TiPS in P4/nmm was studied in GGA-PBEsol, where its phonon-limited in-plane resistivity ρ_ab at 300 K equals 33.39 μΩ·cm, its c-axis ρ_e-ph at 300 K equals 140.3 μΩ·cm, its λ equals 0.697 and its electron mean free path at 300 K equals 3.095 nm.
Within r2SCAN meta-GGA, TaHfMo4 in P-3m1 is found to have a phonon-limited in-plane resistivity ρ_ab at 300 K of 10.29 μΩ·cm, a c-axis ρ_e-ph at 300 K of 10.41 μΩ·cm, a λ of 0.390 and an electron mean free path at 300 K of 8.406 nm.
Mg₃Cu₂In in P4/mmm, No. 123 (on the lattice of Mg3Pd2In) was studied in r2SCAN meta-GGA, where its phonon-limited in-plane resistivity ρ_ab at 300 K equals 6.115 μΩ·cm, its c-axis ρ_e-ph at 300 K equals 7.573 μΩ·cm, its λ equals 0.368 and its electron mean free path at 300 K equals 15.35 nm.
Ti₂P in P6̄2m, No. 189 was studied in r2SCAN meta-GGA, where its phonon-limited in-plane resistivity ρ_ab at 300 K equals 150.4 μΩ·cm, its c-axis ρ_e-ph at 300 K equals 232.0 μΩ·cm, its λ equals 0.794 and its electron mean free path at 300 K equals 1.728 nm.
Y2Rh3Zn in R-3m was studied in r2SCAN meta-GGA, where its phonon-limited in-plane resistivity ρ_ab at 300 K equals 35.44 μΩ·cm, its c-axis ρ_e-ph at 300 K equals 23.87 μΩ·cm, its λ equals 0.517 and its electron mean free path at 300 K equals 5.154 nm.
Within r2SCAN meta-GGA, Y₃AgZn₃Si₂ in P6̄2m, No. 189 is found to have a phonon-limited in-plane resistivity ρ_ab at 300 K of 56.94 μΩ·cm, a c-axis ρ_e-ph at 300 K of 21.44 μΩ·cm, a λ of 0.182 and an electron mean free path at 300 K of 10.47 nm.
Within GGA-PBEsol, CoSn₂ in I4/mcm, No. 140 is found to have a phonon-limited in-plane resistivity ρ_ab at 300 K of 10.81 μΩ·cm, a c-axis ρ_e-ph at 300 K of 23.21 μΩ·cm, a λ of 0.244 and an electron mean free path at 300 K of 11.59 nm.
RuB in P6̄m2, No. 187 was studied in GGA-PBEsol, where its phonon-limited in-plane resistivity ρ_ab at 300 K equals 4.730 μΩ·cm, its c-axis ρ_e-ph at 300 K equals 17.35 μΩ·cm, its λ equals 0.222 and its electron mean free path at 300 K equals 17.61 nm.
YCuSi in P-62m was studied in r2SCAN meta-GGA (remark: doubtful), where its phonon-limited in-plane resistivity ρ_ab at 300 K equals 93.74 μΩ·cm, its c-axis ρ_e-ph at 300 K equals 31.13 μΩ·cm, its λ equals 0.149 and its electron mean free path at 300 K equals 11.90 nm.
YCuP2 in I-4m2 was studied in r2SCAN meta-GGA, where its phonon-limited in-plane resistivity ρ_ab at 300 K equals 87.23 μΩ·cm, its c-axis ρ_e-ph at 300 K equals 86.62 μΩ·cm, its λ equals 0.814 and its electron mean free path at 300 K equals 3.580 nm.
BaCuSi in P63/mmc was studied in r2SCAN meta-GGA, where its phonon-limited in-plane resistivity ρ_ab at 300 K equals 20.57 μΩ·cm, its c-axis ρ_e-ph at 300 K equals 106.3 μΩ·cm, its λ equals 0.448 and its electron mean free path at 300 K equals 5.385 nm.
Ba₂PdGe in R3m, No. 160 was studied in r2SCAN meta-GGA, where its phonon-limited in-plane resistivity ρ_ab at 300 K equals 38.46 μΩ·cm, its c-axis ρ_e-ph at 300 K equals 172.5 μΩ·cm, its λ equals 0.237 and its electron mean free path at 300 K equals 8.521 nm.
Within GGA-PBEsol, SrGa₂H₂ in P3̄m1, No. 164 (remark: doubtful) is found to have a phonon-limited in-plane resistivity ρ_ab at 300 K of 30.43 μΩ·cm, a c-axis ρ_e-ph at 300 K of 35.08 μΩ·cm, a λ of 0.088 and an electron mean free path at 300 K of 35.40 nm.
MAX-phase Mo₂GaC was studied in r2SCAN meta-GGA, where its phonon-limited in-plane resistivity ρ_ab at 300 K equals 25.11 μΩ·cm, its c-axis ρ_e-ph at 300 K equals 73.91 μΩ·cm, its λ equals 0.872 and its electron mean free path at 300 K equals 3.188 nm.
Within r2SCAN meta-GGA, ScRh₂Pt in P4/mmm, No. 123 is found to have a phonon-limited in-plane resistivity ρ_ab at 300 K of 12.03 μΩ·cm, a c-axis ρ_e-ph at 300 K of 10.39 μΩ·cm, a λ of 0.344 and an electron mean free path at 300 K of 7.301 nm.
Within GGA-PBEsol, TiRh₂Li in P4/mmm, No. 123 (on the lattice of TiRh2Zn) is found to have a phonon-limited in-plane resistivity ρ_ab at 300 K of 7.615 μΩ·cm, a c-axis ρ_e-ph at 300 K of 7.102 μΩ·cm, a λ of 0.188 and an electron mean free path at 300 K of 15.87 nm.
Within r2SCAN meta-GGA, BaIrAs₂ in R3̄m, No. 166 is found to have a phonon-limited in-plane resistivity ρ_ab at 300 K of 36.33 μΩ·cm, a c-axis ρ_e-ph at 300 K of 85.34 μΩ·cm, a λ of 0.573 and an electron mean free path at 300 K of 4.541 nm.
Within r2SCAN meta-GGA, V₅W₄ in P3̄m1, No. 164 is found to have a phonon-limited in-plane resistivity ρ_ab at 300 K of 11.67 μΩ·cm, a c-axis ρ_e-ph at 300 K of 14.16 μΩ·cm, a λ of 0.616 and an electron mean free path at 300 K of 5.848 nm.
TiRh4Zn2Mg in P4/mmm was studied in r2SCAN meta-GGA, where its phonon-limited in-plane resistivity ρ_ab at 300 K equals 9.206 μΩ·cm, its c-axis ρ_e-ph at 300 K equals 9.174 μΩ·cm, its λ equals 0.193 and its electron mean free path at 300 K equals 15.25 nm.
Zr₂LiAu in P4/mmm, No. 123 (on the lattice of Zr2PdAu) was studied in GGA-PBEsol (remark: doubtful), where its phonon-limited in-plane resistivity ρ_ab at 300 K equals 39.72 μΩ·cm, its c-axis ρ_e-ph at 300 K equals 43.15 μΩ·cm, its λ equals 1.075 and its electron mean free path at 300 K equals 2.145 nm.
CuAg in P-3m1 was studied in r2SCAN meta-GGA, where its phonon-limited in-plane resistivity ρ_ab at 300 K equals 3.403 μΩ·cm, its c-axis ρ_e-ph at 300 K equals 3.535 μΩ·cm, its λ equals 0.232 and its electron mean free path at 300 K equals 24.29 nm.
Within GGA-PBEsol, CuPt3 in P4/mmm is found to have a phonon-limited in-plane resistivity ρ_ab at 300 K of 10.24 μΩ·cm, a c-axis ρ_e-ph at 300 K of 12.18 μΩ·cm, a λ of 0.418 and an electron mean free path at 300 K of 6.144 nm.
Ir3Zn in I4/mmm was studied in r2SCAN meta-GGA, where its phonon-limited in-plane resistivity ρ_ab at 300 K equals 7.914 μΩ·cm, its c-axis ρ_e-ph at 300 K equals 14.76 μΩ·cm, its λ equals 0.226 and its electron mean free path at 300 K equals 11.90 nm.
Y₃Cu₃SiGe₂ in P6̄2m, No. 189 was studied in GGA-PBEsol (remark: doubtful), where its phonon-limited in-plane resistivity ρ_ab at 300 K equals 84.73 μΩ·cm, its c-axis ρ_e-ph at 300 K equals 29.99 μΩ·cm, its λ equals 0.135 and its electron mean free path at 300 K equals 13.03 nm.